First-principles data

r2SCAN+rVV10 predicts that orthorhombic magnesium silicon nitride has a volume of 10.6 Å³/atom.
r2SCAN predicts that CaGa$_2$Te$_4$ (space group Cccm) has an ε$_∞$ (r2SCAN) of 8.70.
r2SCAN gives the face-centered cubic cobalt (331) surface an E$_{vac}$ − E$_F$ of 4.62 eV. In experiments on Co (fcc, Fm-3m), the work function is 5 eV.
r2SCAN gives ZrRh6Ge4 (space group P-6m2) a line resistivity at 8 nm linewidth and 300 K (square cross-section, r2SCAN with any spin-orbit coupling correction) of 51.4 uOhm cm, an electron Drude lifetime τ$_D$ at T = 300 K from r2SCAN, with spin–orbit correction if any of 10.8 fs, an electrical resistivity due to phonon scattering at 77 K in the Ziman approximation, using r2SCAN with any correction for spin-orbit interaction of 8.80 uOhm cm, a Drude plasma frequency from r2SCAN, SOC-corrected where applicable of 3.09 eV, a r2SCAN phonon-limited temperature coefficient of resistivity α at 300 K with any correction for spin-orbit coupling of 0.353 % per K and a ρ$_{max}$/ρ$_{min}$ over directions (r2SCAN, SOC-corrected where applicable) of 1.74.
r2SCAN gives Sm3Mg4Ga4 (space group Immm) a shear modulus of 47 GPa and a Young's modulus of 112 GPa.
r2SCAN predicts that the (10-1) surface of AlGe3C3N (space group Pm) (remark: may be polar) has a surface energy γ of 2.43 J/m^2.
r2SCAN predicts that olivine-type NaTmGeO$_4$ has a volume of 13.4 Å³/atom.
r2SCAN predicts that Hf3ON (space group R3c) has a magnetic moment of 0.00 Bohr magnetons per atom.
AMSET without the carriers' screening of phonons (r2SCAN's bands fitted to HSE06's, with spin-orbit coupling) gives Mg$_2$SeS (space group P$\bar{4}$m2) a fraction of electron scattering due to polar phonons in the pure crystal at 600 K of 95 %, an n-type power factor anisotropy at 600 K (AMSET, best-axis peak over worst-axis value at the same doping) of 1.1, a maximum n-type power factor along the best axis at 600 K (AMSET) of 3.0 μW/(cm K²), an electrical conductivity σ calculated with AMSET for 10¹⁹ cm⁻³ electron doping at 600 K of 51 S/cm and an AMSET-calculated mobility at 600 K for an electron concentration of 10¹⁹ cm⁻³ of 32 cm2/V·s.
Kwant, on bands from HSE06 with spin-orbit coupling gives Rb$_5$CuO$_2$S (space group P4/mmm) (remark: or less) a peak forward tunneling current density of -6 log₁₀ of A/cm².
r2SCAN predicts that HfZr$_3$C$_4$ (space group Pm$\bar{3}$m) has an rms Fermi velocity of 5.90 10⁵ m/s, an ω$_p$ (E ∥ a) of 2.91 eV, a b-axis plasma frequency of 2.91 eV and an unscreened plasma frequency along c of 2.91 eV.
PBEsol predicts that ScInO$_3$ (space group P6$_3$cm) (temperature: 300) has a phonon thermal conductivity κ$_{ph}$ in the best heat-conducting direction at 300 K (Boltzmann transport, PBEsol functional) of 3.11 W m⁻¹ K⁻¹, a PBEsol-BTE mean phonon thermal conductivity at 300 K neglecting phonon-isotope scattering of 2.30 W m⁻¹ K⁻¹, a four-phonon scattering fraction for heat-carrying phonons at 300 K (BTE, PBEsol) of 13.9 %, a thermal-conductivity-weighted median phonon mean free path Λ$_{50}$ at 300 K (Boltzmann transport, PBEsol) of 15.3 nm, a phonon thermal conductivity in the a direction at 300 K from the BTE with PBEsol force constants of 1.86 W m⁻¹ K⁻¹ and a lattice thermal conductivity along the b axis at 300 K from the Boltzmann transport equation with PBEsol of 1.86 W m⁻¹ K⁻¹.
r2SCAN gives the Ag$_2$MgGeS$_4$ (110) surface (space group Pc) a surface energy γ of 0.35 J/m^2.
r2SCAN+rVV10 predicts that InAl$_4$Sb$_5$ (space group Imm2) has a heat of formation of -0.23 eV/atom.
r2SCAN+U gives Ca$_2$CoSi$_2$O$_7$ (space group P$\bar{4}$2$_1$m) a wavenumber of the lowest optical phonon at the Γ point of 47 cm^-1.
r2SCAN predicts that SrCd2O3 (space group Immm) has a shear modulus of 40 GPa and a Young's modulus of 108 GPa.